DFT results

- chlorine substituted for silicon at the coincidence interface joining the silicon-terminated (111) faces of NiSi2 and 3C-SiC, optimal segregation site, A = 1.13 nm² per solute, coincidence lattice of 9:13 surface meshes, azimuthal rotation 13.9°, SiC strained by 2.9% and 2.9%: r2SCAN (remark: an idealized interface, with no sites tried inside the SiC) shortest Cl-Si distance from the solute 2.11 Å, shortest Cl-Ni distance from the solute 2.26 Å, shortest Cl-C distance from the solute 2.84 Å, Bader charge on the Cl solute atom -0.80 e, local magnetic moment of the Cl solute from Hirshfeld analysis 0.00 μ_B, atomic volume of the Cl solute (Voronoi) 16.7 Å^3